With harmonic transition-state theory on optB88-vdW//rev-vdW-DF2, we obtain for the reaction SiBr2* → SiBr* + Br* on Si-terminated NbSi2(10-12) precovered with 15.6 Si per nm² (1.53 nm² cell) (remark: the same calculation in rev-vdW-DF2 missed its lab check on clean surfaces' barriers; the layer has a lower arrangement that the search missed; the surface itself rearranges; the layer is metastable) a log10 of the reaction probability per collision from the gas (300 °C) of 0.0.
Calculations on HCOOH(ads) → CHOH(ads) + O(ads) on Ru(0001) at a PF$_3$ precoverage of 2.9 nm⁻² (periodic surface cell of 1.02 square nanometres) with harmonic transition-state theory on optB88-vdW//rev-vdW-DF2 (remark: the same calculation in rev-vdW-DF2 missed its lab check on clean surfaces' barriers; any barrier to entering the layer is left out) yield a log10 of the reaction probability per collision from the gas (300 °C, if the layer doesn't block it) of -2.9.
With harmonic transition-state theory on r2SCAN+rVV10//rev-vdW-DF2, we obtain for Si$_2$H$_6$(a) → SiH$_3$SiH$_2$(a) + H(a) on Si-terminated t-MoSi$_2$(112) predosed to a coverage of 8.1 Cl atoms/nm² (periodic surface cell of 1.24 square nanometres) (remark: the same calculation in rev-vdW-DF2 missed its lab check on clean surfaces' barriers; the layer has a lower arrangement that the search missed; the saddle has no imaginary mode on a rigid slab; the surface itself rearranges; the layer rearranges into a higher form than its reference, and a lower one may exist; may include a further rebuilding of the surface) a log10 of the reaction probability per collision from the gas (300 °C, if the layer doesn't block it) of -8.3.
Calculations on the dissociation of adsorbed N$_2$H$_4$ into adsorbed NH$_2$NH and H on Rh(111) with 1.9 preadsorbed Cp ligands per nm² (periodic surface cell of 1.57 square nanometres) with harmonic transition-state theory on optB88-vdW//rev-vdW-DF2 (remark: the same calculation in rev-vdW-DF2 missed its lab check on clean surfaces' barriers; any barrier to entering the layer is left out) yield a log10 of the reaction probability per collision from the gas (300 °C, if the layer doesn't block it) of -0.3.
With harmonic transition-state theory on RPBE//rev-vdW-DF2, we obtain for the reaction AlI3* → AlI2* + I* on Al/Sc-terminated Al3Sc(111) precovered with 8.6 Cl per nm² (1.16 nm² cell) (remark: the saddle has no imaginary mode on a rigid slab; any barrier to entering the layer is left out; may be too fast, as any rise to the separated fragments isn't counted) a log10 of the reaction probability per collision from the gas (300 °C, if the layer doesn't block it) of -23.9.
Calculations on the reaction Ir(CH2CHCHCH2)(Cp)* → Ir(CH2CHCCH2)(Cp)* + H* on Ir(111) precovered with 7.4 O per nm² (periodic surface cell of 1.61 square nanometres) with harmonic transition-state theory on r2SCAN+rVV10//rev-vdW-DF2 (remark: the same calculation in rev-vdW-DF2 missed its lab check on clean surfaces' barriers; any barrier to entering the layer is left out; may be too fast, as any rise to the separated fragments isn't counted) yield a log10 of the reaction probability per collision from the gas (300 °C, if the layer doesn't block it) of 0.0.
Calculations on Si$_3$H$_8$(ads) → SiH$_3$SiH$_2$SiH$_2$(ads) + H(ads) on Si-terminated NiSi$_2$(111), CH$_2$CHCH$_2$-precovered at 5.2 nm⁻² (periodic surface cell of 1.15 square nanometres) with harmonic transition-state theory on optB88-vdW//rev-vdW-DF2 (remark: the same calculation in rev-vdW-DF2 missed its lab check on clean surfaces' barriers; the layer has a lower arrangement that the search missed; the surface itself rearranges; the search may have missed a lower arrangement of the layer; the barrier may be too low, as DFT didn't follow the whole path) yield a log10 of the reaction probability per collision from the gas (300 °C, if the layer doesn't block it) of -16.8.
With harmonic transition-state theory on r2SCAN+rVV10//rev-vdW-DF2, we obtain for Al(CH$_3$CH(CH$_2$)CH$_3$)3(ads) → Al(CH$_3$CH(CH$_2$)CH$_3$)2(ads) + CH$_3$CH(CH$_2$)CH$_3$(ads) on NiAl(110) (Al/Ni termination) precovered with 7.3 CO per nm² (periodic surface cell of 1.64 square nanometres) (remark: the same calculation in rev-vdW-DF2 missed its lab check on clean surfaces' barriers; the barrier may be far too high, as the top wasn't joined to the reactant; any barrier to entering the layer is left out; no saddle, as the path falls straight to the products; may be too fast, as any rise to the separated fragments isn't counted) a log10 of the reaction probability per collision from the gas (300 °C, if the layer doesn't block it) of -8.1.
Calculations on the reaction Ni(CH2CHCH2)(Cp)* → Ni(CH2CCH2)(Cp)* + H* on Ni-terminated δ-Ni2Si(100) (axes b < a < c) precovered with 22.9 Ni per nm² (1.05 nm² cell) with harmonic transition-state theory on r2SCAN+rVV10//rev-vdW-DF2 (remark: the same calculation in rev-vdW-DF2 missed its lab check on clean surfaces' barriers; may include the slab's own magnetism; the program warned about an electronic state; may be too fast, as any rise to the separated fragments isn't counted) yield a log10 of the reaction probability per collision from the gas (300 °C) of 0.0.
Calculations on MoO$_2$Br$_2$* → MoOBr$_2$* + O* on Mo-precovered, Si-terminated Mo$_3$Si(110) (17.7 Mo/nm²) (periodic surface cell of 1.35 square nanometres) with harmonic transition-state theory on rev-vdW-DF2 (remark: this method missed its lab check on clean surfaces' barriers; the barrier may be too high, as the path starts above the reactants' lowest state; may be too fast, as any rise to the separated fragments isn't counted) yield a log10 of the reaction probability per collision from the gas (300 °C) of 0.0.
Calculations on the elementary step CH$_3$CH(CH$_3$)OH(ads) → CH$_3$CH(CH$_2$)OH(ads) + H(ads) on Mo(110) at a toluene precoverage of 1.1 nm⁻² (periodic surface cell of 1.75 square nanometres) with harmonic transition-state theory on optB88-vdW//rev-vdW-DF2 (remark: the same calculation in rev-vdW-DF2 missed its lab check on clean surfaces' barriers; any barrier to entering the layer is left out; may be too fast, as any rise to the separated fragments isn't counted) yield a log10 of the reaction probability per collision from the gas (300 °C, if the layer doesn't block it) of -2.1.
Calculations on the reaction Al(CH3)2Cl* → Al(CH3)Cl* + CH3* on Al-terminated Al3Ta(110) precovered with 15.1 F per nm² (1.4 nm² cell) with harmonic transition-state theory on RPBE//rev-vdW-DF2 (remark: the layer has a lower arrangement that the search missed; the saddle has no imaginary mode on a rigid slab; the surface itself rearranges; counts from the reactant's rearranged layer; the search may have missed a lower arrangement of the layer; may include a further rebuilding of the surface; any barrier to entering the layer is left out; may be too fast, as any rise to the separated fragments isn't counted) yield a log10 of the reaction probability per collision from the gas (300 °C, if the layer doesn't block it) of -19.1.
Calculations on the dissociation of adsorbed Co(CO)$_3$(NO) into adsorbed Co(CO)$_2$(NO) and CO on mixed Co/Si-terminated CoSi(100) precovered with 20.5 cobalt atoms per nm² (periodic surface cell of 1.17 square nanometres) with harmonic transition-state theory on optB88-vdW//rev-vdW-DF2 (remark: the same calculation in rev-vdW-DF2 missed its lab check on clean surfaces' barriers; may be too fast, as any rise to the separated fragments isn't counted) yield a log10 of the reaction probability per collision from the gas (300 °C) of 0.0.
Calculations on the surface reaction Rh(CH$_2$CHCH$_2$)(CO)$_2$(ads) → Rh(CO)$_2$(ads) + CH$_2$CHCH$_2$(ads) on Al/Rh-terminated RhAl(110) with preadsorbed Rh at a coverage of 15.8 nm⁻² (periodic surface cell of 1.01 square nanometres) with harmonic transition-state theory on optB88-vdW//rev-vdW-DF2 (remark: the same calculation in rev-vdW-DF2 missed its lab check on clean surfaces' barriers; the saddle is mainly another motion than the bond's breaking; may be too fast, as any rise to the separated fragments isn't counted) yield a log10 of the reaction probability per collision from the gas (300 °C) of 0.0.
Calculations on the reaction Al(CH3)2Cl* → Al(CH3)2* + Cl* on Al-terminated γ-TiAl(110) precovered with 8.8 CH3 per nm² (periodic surface cell of 1.37 square nanometres) with harmonic transition-state theory on rev-vdW-DF2 (remark: this method missed its lab check on clean surfaces' barriers; the layer has a lower arrangement that the search missed; the barrier may be too high, as the path starts above the reactants' lowest state; the saddle has no imaginary mode on a rigid slab; the surface itself rearranges; counts from the reactant's rearranged layer; the top may be too high, as its layer is in a higher form than the reactant's; the search may have missed a lower arrangement of the layer; may include a further rebuilding of the surface; the layer is metastable; may be too fast, as any rise to the separated fragments isn't counted) yield a log10 of the reaction probability per collision from the gas (300 °C, if the layer doesn't block it) of -14.7.
Calculations on Rh(CH$_2$CHCH$_2$)(CO)$_2$(ads) → Rh(CH$_2$CHCH)(CO)$_2$(ads) + H(ads) on Si-terminated RhSi(011), MnP structure with axes b < a < c, at an I precoverage of 7.6 nm⁻² (periodic surface cell of 1.58 square nanometres) with harmonic transition-state theory on rev-vdW-DF2 (remark: this method missed its lab check on clean surfaces' barriers; the layer rearranges into a higher form than its reference, and a lower one may exist; only an estimate, as no saddle converged; may be too fast, as any rise to the separated fragments isn't counted) yield a log10 of the reaction probability per collision from the gas (300 °C, if the layer doesn't block it) of -25.3.
With harmonic transition-state theory on RPBE//rev-vdW-DF2, we obtain for SiH$_2$Cl$_2$* → SiHCl$_2$* + H* on F-precovered, Si-terminated TaSi$_2$(10$\bar{1}$2) (15.7 F/nm²) (periodic surface cell of 1.53 square nanometres) (remark: the layer has a lower arrangement that the search missed; the surface itself rearranges; counts from the reactant's rearranged layer; the search may have missed a lower arrangement of the layer; may include a further rebuilding of the surface) a log10 of the reaction probability per collision from the gas (300 °C, if the layer doesn't block it) of -26.6.
Calculations on WF$_6$(a) → WF$_5$(a) + F(a) on Si-terminated t-WSi$_2$(112) predosed to a coverage of 18.5 W atoms/nm² (periodic surface cell of 1.24 square nanometres) with harmonic transition-state theory on r2SCAN+rVV10//rev-vdW-DF2 (remark: the same calculation in rev-vdW-DF2 missed its lab check on clean surfaces' barriers; the layer is metastable; only an estimate, as no saddle converged; may be too fast, as any rise to the separated fragments isn't counted) yield a log10 of the reaction probability per collision from the gas (300 °C) of 0.0.
Calculations on the reaction HI* → H* + I* on Ru/Si-terminated CsCl-type RuSi(110) precovered with 5.1 I per nm² (0.97 nm² cell) with harmonic transition-state theory on RPBE//rev-vdW-DF2 (remark: any barrier to entering the layer is left out) yield a log10 of the reaction probability per collision from the gas (300 °C, if the layer doesn't block it) of -7.8.
Calculations on SiCl$_4$* → SiCl$_3$* + Cl* on Si-terminated CoSi$_2$(111) with 9.0 Cl nm⁻² preadsorbed (periodic surface cell of 1.12 square nanometres) with harmonic transition-state theory on optB88-vdW//rev-vdW-DF2 (remark: the same calculation in rev-vdW-DF2 missed its lab check on clean surfaces' barriers; the barrier may be too high, as the path starts above the reactants' lowest state; the saddle has no imaginary mode on a rigid slab; the surface itself rearranges; the layer rearranges into a higher form than its reference, and a lower one may exist; may include a further rebuilding of the surface; the saddle is mainly another motion than the bond's breaking; may be too fast, as any rise to the separated fragments isn't counted) yield a log10 of the reaction probability per collision from the gas (300 °C, if the layer doesn't block it) of -25.7.
With harmonic transition-state theory on r2SCAN+rVV10//rev-vdW-DF2, we obtain for the surface reaction Ti(CH$_3$)Cl$_3$_ads → TiCl$_3$_ads + CH$_3$_ads at the Si/Ti-terminated (0001) surface of Ti$_5$Si$_3$ (remark: the same calculation in rev-vdW-DF2 missed its lab check on barriers; a stray imaginary mode, so a lower structure may lie near; run without spin, with rev-vdW-DF2's change with spin added; the program warned about an electronic state; it probably has a faster way to split) a log10 of the reaction probability per collision from the gas (300 °C) of 0.0.